First-principles data

| formula | space group | system | method | lowest energy to swap two atoms with a machine-learned force field (MLFF-optimized cells, not reoptimized by DFT) [eV] | MLIP energy of the most stable alternative ordering relative to the crystal (smallest cells, or any cell if clearly below the crystal, relaxed with the MLIP but not DFT) [meV/atom] |
|---|---|---|---|---|---|
| TiW7 | Im-3m | pair: Ti W | a learned potential | -0.08 | -9 |
| Sm4CoAl | F-43m | pair: Al Co | a learned potential | 1.46 | 56 |
| trigonal Ga₄Al₂O₉ | P3̄c1, #165 | pair: Al Ga | a learned potential | 0.00 | -2 |
| tetragonal KSrTa₂O₆ | P4/mmm, #123 | pair: K Sr | a learned potential | 0.12 | 1 |
| Y2TlTe | Cmcm | pair: Te Tl | a learned potential | 0.83 | 118 |
| ScHf5N4 | C2/m | pair: Hf Sc | a learned potential | 0.13 | 16 |